Calculated properties

[PBE] L12 ZrIr3, (111) facet, 6.9 Å thick: E_surf = 2.39 J/m2
[PBEsol] Ca3Hg3As2P (No. 189): formation energy from the elements = -0.65 eV/atom
[LDA] CdZnSe2 (No. 26), (010) facet, 7.2 Å thick: CBM depth below vacuum = 4.09 eV
[PBE] Ti2VCN2 (No. 164), point defect Bi_V, 1 of 4 replaced: a-axis length = 3.068 Å, c-axis lattice parameter = 7.534 Å, avg. dopant–NN distance (6 neighbors) = 2.298 Å
[HSE06@PBE] half-Heusler HfPdSn: calculated largest E_g near the Fermi energy = 0.472 eV, calculated energy gap between occupied and unoccupied states = 0.472 eV
[HSE06@PBE] GaAl2As3 (I-4m2), (100) surface, 8.1 Å film: calculated VBM–CBM gap = 1.81 eV
[PBE] Sn2Ge2TeSe3 (No. 8) (remark: doubtful: the cell and its end members may not have kept one structure): mixing energy relative to SnGeTe2 and SnGeSe2 in the Cm structure = 2.765 meV atom⁻¹
[LDA] MgHg2N2 (No. 164): electronic density of states near the Fermi level (within about 0.4 eV) = 0.477 states/eV per atom
[PBEsol] CdZn2O3 (No. 186), point defect S_O (next to 4 Zn), 1 of 18 replaced: calculated energy gap between occupied and unoccupied states = 0.063 eV
[r²SCAN] CaCu5-type LaCu5: calculated VBM–CBM gap = 0.00 eV; vs lab value: band gap 0 eV (Haucke compound, a metal, no gap)
[LDA] InGaPAs (Cm), Si substituting for P (next to 2 Ga and 2 In), 11.1% Si: calculated energy gap between occupied and unoccupied states = 0.000 eV, calculated largest E_g near the Fermi energy = 0.342 eV
[MACE-MPA-0+D3(BJ) (machine-learned potential)] Zn4Si3GeN8 (No. 1), neutral point defect V_N (site 2 of 8), supercell size: 32 atoms, reference: pure elements: formation enthalpy = 3.39 eV
[PBE] alpha-GeS, 2D sheet, thickness of 2 layers: m_e* = 0.31 m_0
[PBE] GaP, (110) slab, ~12 Å thick, outermost P replaced by Sb: CBM depth below vacuum = 3.83 eV
[PBEsol] TiNiAl4 (No. 38), (010) facet, 7.8 Å thick: electronic density of states near the Fermi level (within about 0.2 eV) = 0.600 states/eV per atom
[PBE] Ir2ZnSi2 (No. 164), (0001) facet, 11.0 Å thick: electronic density of states near the Fermi level (within about 0.2 eV) = 0.304 states/eV per atom